Calculated properties

A Ga atom (with a share of the trapped electrons; neighbours O at 1.88, 1.89 and 1.93 Å; nearest metal Ga at 2.56 Å; 1.48 Å from the defect) at an O vacancy with one H 2.8 Å away (charge -1; as H on metal; the missing O was bonded to 2 Ga and 2 Zn; the metals nearest to the vacant site are Ga at 1.5 Å, Ga at 1.6 Å, Zn at 2.5 Å, Zn at 2.8 Å and Ga at 3.6 Å) in amorphous InGaZnO4 of low density (5.24 g/cm³) was studied in LAK ΔSCF on r2SCAN geometries (remark: not checked against measurements; a learned potential made the glass; metals trap two of the electrons, and in HSE06 such forms are almost never as stable as charge +1; without the cell's charged background, about 0.2 eV higher per unit of positive charge), where its ΔEB(Ga 2p) with respect to the pristine-film Ga average equals -0.49 eV. gaseous Se(NH2)(OtBu) (name: amido(tert-butoxo)selenium) was studied in ωB97M-V//ωB97X-D3(BJ), where its cation energy change on optimisation from the neutral molecule's geometry equals -0.60 eV. Se on C's site in 4H-SiC (space group P63mc) (4H polytype, charge +1, spin 1/2, on the hexagonal site of C, about Cs symmetry, nucleus: C with 4 Si at 1.84 to 1.89 Å, 1.84 Å from the atom with the most spin) was studied in r2SCAN on HSE06 geometries, where its Voronoi atomic spin population ρ equals 0.029 electrons. a dangling bond on a Si atom bonded to three N, with H added, near the interface of Si3N4 on the polar orientations of Al0.25Ga0.75N (1.0 Å into the amorphous Si3N4 from interface 2, the N face, (000-1), of Al0.25Ga0.75N against Si3N4) was studied in HSE06 hybrid DFT (remark: one site in one model; shallow levels aren't counted; a lower structure may be missing; a form with H as a separate proton is probably lower), where its equilibrium defect charge state across the full band gap of Al0.25Ga0.75N equals 0.00 e. The W-O pair (W_Hf–O_i) in monoclinic HfO2 (space group P21/c, no. 14) (charge +1, spin 1/2, about C1 symmetry, nucleus: Hf with 8 O at 2.05 to 2.36 Å, 2.11 Å from the atom with the most spin) was studied in PBEsol on HSE06 geometries (remark: this charge is never the stable one; the isotropic part lacks core polarization), where its A_iso(¹⁷⁷Hf) equals -20.7 MHz and its ¹⁷⁷Hf dipolar HFC A_dip (A∥ = A_iso + 2A_dip) equals -0.51 MHz. The C-Sb pair (C_Si–Sb_Si) in diamond cubic Si (net spin 0 μB at charge +1 and 1 μB at charge 0) was studied in HISS (remark: the pair isn't bound at some charges; this method missed its lab check), where its trap level Et − Ev (1+/0) equals 1.22 eV and its donor ionization energy (1+/0) equals 0.20 eV. Within a mean-field microkinetic model on optB88-vdW//rev-vdW-DF2 (worse than guessing on published processes), thermal ALD of Co on Co(0001) from Co(Me-amd)2, then HCOOH (doses: 10 Pa for 2 s then 100 Pa for 10 s, with 5 s purges, Me-amd: N,N'-dimethylacetamidinate) (remark: this model missed its lab check; the model has no sink for the precursor's carbon, so any that stays limits growth; no sign that the precursor is stable; saturation is unsure, as dense layers rebuild the surface) is found to have an ALD process window, max. temperature (50–400 °C scanned) of 400 °C. Within r2SCAN on HSE06 geometries, Cd on Ga's site next to Mg on Ga's site in wurtzite GaN (space group P63mc) (charge -1, spin 1/2, about Cs symmetry, nucleus: Ga with 4 N at 1.93 to 1.96 Å, 5.12 Å from the atom with the most spin, mean of 2 alike) is found to have an e²qQ/h for ⁶⁹Ga of 4.41 MHz and a Voronoi atomic spin population ρ of 0.002 electrons. Within r2SCAN meta-GGA, an O atom (bonded to 1 Ga and 3 Zn; 2.50 Å from the defect) at interstitial H (charge -1; as a hydroxyl; nearest metals Zn at 2.6 Å, Zn at 2.6 Å, In at 2.6 Å, In at 2.6 Å and Ga at 2.7 Å) in amorphous 5:1:3 indium-gallium-zinc oxide (remark: not checked against measurements; a learned potential made the glass; metals trap two of the electrons, and in HSE06 such forms are almost never as stable as charge +1; includes a lasting rearrangement of the glass; without the cell's charged background, about 0.2 eV higher per unit of positive charge; with the core hole its sign may differ) is found to have an initial-state ΔBE(O 1s) vs. the O mean in the defect-free film of 0.54 eV and an initial-state contribution to the O 1s binding energy shift, referenced to the same atom with no defect present of -0.09 eV. Within r2SCAN meta-GGA, Ti on La's site in hexagonal La2O3 (space group P-3m1) (net spin 0 μB at charge +1 and 1 μB at charge 0) (remark: from an extrapolated curve; such barriers missed their lab check, and real ones can be far lower) is found to have a classical barrier for electron capture at charge state +1 (configuration-coordinate diagram) of 0.05 eV and a Marcus electron-capture barrier, q = +1 of 0.07 eV. Within r2SCAN-D4//ωB97X-D3(BJ), MoOCl3(g) + (CH3)3CNH2(g) → MoO((CH3)3CNH)Cl2(g) + HCl(g) (remark: the same calculation in ωB97M-V missed its lab check on activation energies) is found to have an enthalpy of activation at 298 K (doublet pathway, from separated reactants) of 13.1 kJ/mol. the reaction Rh(EtCp)(chd)* → Rh(chd)* + (EtCp)* on Rh(211) precovered with 7.9 NH per nm² (1.78 nm² cell, chd: 1,3-cyclohexadiene) was studied in harmonic transition-state theory on RPBE//rev-vdW-DF2 (remark: only an estimate, as no saddle converged; may be too fast, as any rise to the separated fragments isn't counted; the reactant is unbound in this method, so this means little), where its lg(k_fwd/s⁻¹) at 200 °C equals -15.7, its lg(k_fwd/s⁻¹) at 300 °C equals -10.9 and its lg(k_fwd/s⁻¹) at 400 °C equals -7.5. Within r2SCAN meta-GGA, B at a vacancy trap on the Mo sublattice of MoN (space group Pnma, no. 62) (B next to 3 N) (remark: rough, from a coarse k-mesh) is found to have a defect relaxation volume of -1.1 Å³. The etch step Br2(g) → Br (on a further Br) + Br (on the site's neighbour Br and a further Br), with none of the surface's bonds parted (the first reaction of Br2 near the Ge-Ge back bond of (*Ge)3GeBr) on Ge(111), with one Br on each top Ge atom (1.25 nm² cell) was studied in rev-vdW-DF2//r2SCAN+rVV10 (remark: not checked against measurements), where its ΔE_ads prior to reaction (< 0 when bound) equals -0.24 eV and its reaction energy from separated reactants to product equals 1.14 eV. the reaction MoH2(EtCp)2* → MoH2(cyclo[C(CHCH3)CHCHCHCH])(EtCp)* + H* on Mo(110) precovered with 9.1 O per nm² (1.75 nm² cell) was studied in rev-vdW-DF2, where its dTS(C-H), breaking bond equals 1.55 Å, its imaginary frequency of the transition state (magnitude, rigid slab) equals 763 cm^-1, its Q_ads^TS (Bader, net) equals -1.05 e and its zero-point energy contribution to the forward activation barrier equals -0.08 eV. Within RPBE ΔSCF on r2SCAN+rVV10 geometries, a Si atom (bonded to 4 Br, and to O of the surface) of intact adsorbed SiBr4 on Ru(0001)-(2×2) with 0.25 ML of O in hcp sites (coverage 0.99 per nm²) (remark: its lab check passed, but had no case like this; at best metastable, as a reacted form is lower) is found to have a Si 2p3/2 core-level binding energy (CLBE, Fermi-level reference, aligned to one measured peak) of 101.98 eV. Mo on the Ga site (Mo_Ga) in zinc-blende GaP (space group F-43m, no. 216) (net spin 2 μB at charge +1 and 1 μB at charge 0) was studied in HSE06 hybrid DFT (remark: such values missed their lab check), where its structural relaxation energy of the q = +1 state from the atomic positions of the q = 0 state equals 0.09 eV, its HR factor, q = +1, starting at the q = 0 geometry equals 3.4, its effective vibrational quantum ħΩ at charge +1 along the generalized coordinate Q between charge states +1 and 0 equals 23 meV, its structural relaxation energy of the q = 0 state from the atomic positions of the q = +1 state equals 0.09 eV, its HR factor, q = 0, starting at the q = +1 geometry equals 3.4 and its effective vibrational quantum ħΩ at charge 0 along the generalized coordinate Q between charge states +1 and 0 equals 23 meV. Within r2SCAN meta-GGA, W diffusion within the Σ5 symmetric tilt grain boundary with (210) boundary plane and [001] tilt axis in fcc Ir (remark: this method missed its lab check) is found to have a segregation energy relative to the most stable site in bulk Ir (negative = favourable) of -0.11 eV. Within HSE06 hybrid DFT, Cu on the In site (Cu_In) in zinc-blende InP (space group F-43m, no. 216) (net spin 1 μB at charge -1 and 0 μB at charge -2) is found to have a configuration-coordinate difference ΔQ between the q = -1 and q = -2 equilibrium geometries of 2.22 amu^½ Å and a peak atomic displacement for the -1/-2 charge-state pair of 0.07 Å. Within harmonic transition-state theory on RPBE//rev-vdW-DF2, the reaction Si2H6* + Cl* → SiH3SiH2* + HCl* on Ru/Si-terminated CsCl-type RuSi(110) precovered with 7.2 Cl per nm² (0.97 nm² cell) (remark: the surface itself rearranges; the layer rearranges into a higher form than its reference, and a lower one may exist; the barrier may be far too high, as the path may not begin at the reactant's lowest pose) is found to have a common logarithm of the rate constant of the forward reaction in s⁻¹ per site, at 200 °C and unit coverages of 0.0, a common logarithm of the rate constant of the forward reaction in s⁻¹ per site, at 300 °C and unit coverages of 2.5 and a common logarithm of the rate constant of the forward reaction in s⁻¹ per site, at 400 °C and unit coverages of 4.3. Within DFT (PBEsol), Sb diffusion along the coincidence interface of Rh(111) with Ti-terminated TiN(111) (matched at 16:13 surface cells, rotated by 13.9°, TiN strained by -0.4% and -0.4%) (remark: the same calculation in r2SCAN missed its lab check; an idealized interface) is found to have a migration energy of the substitutional antimony–rhodium vacancy complex along [-101] of 2.15 eV and a migration energy of the substitutional antimony–rhodium vacancy complex along [1-21] of 2.15 eV. Within r2SCAN meta-GGA, an In atom (bonded to 5 O; 3.56 Å from the defect) at interstitial H (charge +1; as a hydroxyl; nearest metals Ga at 2.5 Å, Ga at 2.6 Å, Ga at 2.8 Å, Ga at 2.9 Å and In at 3.1 Å) in non-crystalline In-Ga oxide of metal composition In:Ga = 1:2 (remark: not checked against measurements; a learned potential made the glass; includes a lasting rearrangement of the glass; without the cell's charged background, about 0.2 eV higher per unit of positive charge; with the core hole its sign may differ) is found to have an initial-state ΔBE(In 1s) vs. the In mean in the defect-free film of 0.26 eV and an initial-state contribution to the In 1s binding energy shift, referenced to the same atom with no defect present of 0.13 eV. Within DFT (PBEsol), amorphous Ni72Al18C10 (melt-quenched, begun with parallel moments) (remark: some light atoms bonded to each other; a learned potential made the glass) is found to have an approx. PDOS_Ni(EF)/ΣPDOS(EF) of 97 %, an approx. PDOS_Al(EF)/ΣPDOS(EF) of 1 % and an approx. PDOS_C(EF)/ΣPDOS(EF) of 2 %. Within LAK on r2SCAN geometries, a Zn atom (bonded to 4 O; 2.33 Å from the defect) at interstitial H (charge -1; as a hydroxyl; nearest metals Zn at 2.3 Å, Zn at 2.4 Å, Zn at 2.5 Å, Ga at 2.5 Å and Zn at 2.7 Å) in non-crystalline Ga-Zn oxide of metal composition Ga:Zn = 1:5 (remark: such values missed their lab check; a learned potential made the glass; metals trap two of the electrons, and in HSE06 such forms are almost never as stable as charge +1; includes a lasting rearrangement of the glass) is found to have a nuclear quadrupole coupling constant C_Q of ⁶⁷Zn of 15.8 MHz.